{"formula": "TiAuAl", "sg": "P6_3/mmc", "xc": "r²SCAN", "enthalpy of formation [eV atom⁻¹]": -0.56}
{"formula": "CaGe", "sg": "Cmcm", "xc": "r²SCAN", "enthalpy of formation [eV atom⁻¹]": -0.76}
{"formula": "ZnWS4", "sg": "I-4", "xc": "r2SCAN+rVV10", "enthalpy of formation [eV atom⁻¹]": -0.54}
{"formula": "KGeBr3", "sg": "R3c", "xc": "r2SCAN+rVV10", "enthalpy of formation [eV atom⁻¹]": -1.14}
{"formula": "PaGeTe", "sg": "P4/nmm", "xc": "r²SCAN", "enthalpy of formation [eV atom⁻¹]": -0.77}
{"formula": "KLiZnO2", "sg": "C2/m", "xc": "r²SCAN", "enthalpy of formation [eV atom⁻¹]": -1.71}
{"formula": "LaZrSi", "sg": "P4/nmm", "xc": "r²SCAN", "enthalpy of formation [eV atom⁻¹]": -0.65}
{"formula": "ordered Sr0.25Ca0.75O", "sg": "R-3m", "xc": "r²SCAN", "enthalpy of formation [eV atom⁻¹]": -3.14}